Hf3PbC (Cmcm) was studied in DFT-PBEsol, where its elastic-constant Debye temperature T$_{D}$ equals 285.3 K.
Within PET-MAD-S 1.6 (machine-learned potential), orthorhombic Cs$_{4}$Br$_{2}$IClF$_{4}$ (Amm2) is found to have a B$_{0}$ of 19 GPa.